Simulation summary

- beryllium-doped 4H-SiC (P6_3mc) containing 3.0×10²¹ cm⁻³ of substitutional Be_C (6.25% of that sublattice), periodic array of neutral dopants, site beside 4 Si (quasi-cubic), at the undoped r2SCAN lattice, site symmetry 3m: r2SCAN meta-GGA (remark: not checked against measurements; another form is close in energy, and other methods may prefer it) strain along the c axis if the cell were allowed to relax 1.812 %, relative change in lattice parameter perpendicular to c at zero stress 0.475 %, linear lattice strain per unit dopant concentration 3.04 Å3, calculated strain-induced band-gap shift (dopant lattice strain only) -0.066 eV
- SnO2 (P42/mnm) with Se on 1.04% of the O sites (5.7×10²⁰ cm⁻³), periodic array of neutral dopants, at the undoped r2SCAN lattice, site symmetry m: r2SCAN meta-GGA (remark: not checked against measurements; another form is close in energy, and other methods may prefer it) strain along the c axis if the cell were allowed to relax 0.217 %, relative change in lattice parameter perpendicular to c at zero stress 0.381 %, linear lattice strain per unit dopant concentration 5.68 Å3, calculated strain-induced band-gap shift (dopant lattice strain only) -0.109 eV